Cs2NaRhF6 (Fm-3m, No. 225) by r²SCAN-L → calculated smallest direct gap 2.159 eV
RbMgN3O6 (R3) by MACE-MPA-0 (machine-learned potential) → energy of formation -1.04 eV per atom
CuTl3As2Se2 (P-4m2, No. 115) by HSE06 → volume 28.1 Å³ per atom
Ca3Al2As4 (C2/c), -1.2% biaxial strain in the (010) plane by HSE06 → longest distance from Ca to its first shell of neighbours 3.737 Å, strain normal to the (010) plane 0.571 %
lithium niobite (LiNbO2), biaxial ε_∥ = +1%, (10-10) plane by PET-OMat-S+D3(BJ) (machine-learned potential) → lowest optical phonon at the zone centre (negative if imaginary) 63.13 cm⁻¹
SrZnC2N4 (Cmcm, No. 63) by r2SCAN → hole mass (harmonic mean over directions) 1.569 m_e
TiNiSn (P6_3/mmc, No. 194) by PBEsol → density of states within about 0.2 eV of the Fermi level 0.922 states/eV per atom, Drude plasma energy (mean over directions) 4.185 eV, Drude plasma energy (in the basal plane) 2.568 eV, Drude plasma energy (along c) 6.273 eV, resistivity times mean free path, ρλ (mean over directions) 9.298 10⁻¹⁶ Ω m², resistivity times mean free path, ρλ (in the basal plane) 25.99 10⁻¹⁶ Ω m²
GaAl3PBi3 (Cm, No. 8) by PBEsol → volume 28.6 Å³ per atom
CsNaPdO2 (C2/m, No. 12) by r2SCAN (remark: without LO-TO splitting) → top optical phonon 559 cm⁻¹
CaSb2O6 (C2/m), on the lattice of CaV2O6 by PBEsol → lowest optical phonon at the zone centre (negative if imaginary) 94.76 cm⁻¹, mean electronic relative permittivity 3.980, long-wavelength refractive index (mean over directions) 1.995
NbNiCu (I4mm) by HSE06 → lowest optical phonon at the zone centre (negative if imaginary) 153.6 cm⁻¹
ordered Mg0.4Cd0.2Hg0.2Zn0.2Te (Cm, No. 8) by rMS-RPBEl (remark: doubtful: it includes the strain energy of another functional's geometry) → energy of formation -0.57 eV per atom
NaAgF2 (P21/m) by SOGGA (remark: doubtful) → hole mass (harmonic mean over directions) 2.770 m_e
In5AlAs6 (Pmm2, No. 25) by r2SCAN → volume 27.4 Å³ per atom
Al2SSe2 (Imm2, No. 44) by vdW-DF3-opt1 (remark: doubtful: it includes the strain energy of another functional's geometry) → energy of formation -0.96 eV per atom
ordered Cd0.5Zn0.5Al1.5In0.5O4 (Cm, No. 8) by PBEsol → static permittivity 11.7
Ag2CdSiS2Se2 (Fmm2, No. 42) by LDA (remark: doubtful: it includes the strain energy of another functional's geometry) → energy of formation -0.37 eV per atom
ordered Ba0.5Ca0.5S (R-3m, No. 166), biaxial ε_∥ = +1.6%, (0001) plane by WC → energy relative to the unstrained cell 3.599 meV/atom, mean in-plane stress, positive in tension 1.327 GPa
InAlSb2 (P3m1), -2.25% biaxial strain in the (0001) plane by GW (G₀W₀@PBEsol) → calculated smallest direct gap 0.943 eV
Ag2RbPS4 (I-42m) by SOGGA → volume 22.0 Å³ per atom
W8AlGa3 (Immm) by PBEsol → shear modulus (Hill average) 89.46 GPa, Young's modulus (Hill average) 238.1 GPa, highest zone-centre vibration of the computed cell 337.1 cm⁻¹, energy of mixing from W2Al and W2Ga in the I4/mmm structure -0.117 meV/atom, Poisson's ratio (Hill average) 0.331, longitudinal speed of sound in a polycrystal 4.784 km/s
VIr5 (Cmmm, No. 65) by HSE06 → density of states within about 0.4 eV of the Fermi level 0.509 states/eV per atom
Ti4GaSn (P-6m2, No. 187) by HSE12s → lowest optical phonon at the zone centre (negative if imaginary) 105.3 cm⁻¹
K2MnI5Br (I4mm) by PET-OMat-S (machine-learned potential) → lowest optical phonon at the zone centre (negative if imaginary) -27.78 cm⁻¹